## fully strained Si0.5Ge0.5 epilayer on (001)-oriented silicon, Ge vacancy (charge -1; spin moment 1 μB; 4.9 Å into the Si0.5Ge0.5 from the interface; nearest its centre are Si at 2.0 Å, Ge at 2.0 Å and Ge at 2.0 Å) in a stack
PBEsol on HSE06 geometries results
remark: atoms' shifts narrowly missed their lab check; one small model of the interface
initial-state contribution to the defect-induced Ge 2p binding-energy shift of an atom 3.8 Å from the defect's center: -0.19 eV
defect-induced Si 2p XPS binding energy shift in the initial-state approximation, averaged over the 2 atoms forming the lower-valued of 2 sets located 3.9 Å from the center of the defect: -0.32 eV
defect-induced Si 2p BE shift without final-state effects (mean of 3 atoms 3.9 Å from the defect center, higher signed value of the 2 site types there): -0.22 eV
defect-induced initial-state Ge 2p binding-energy shift averaged over 2 atoms 3.9 Å from the defect center: -0.29 eV
initial-state contribution to the defect-induced Si 2p binding-energy shift of an atom 4.4 Å from the defect's center: -0.17 eV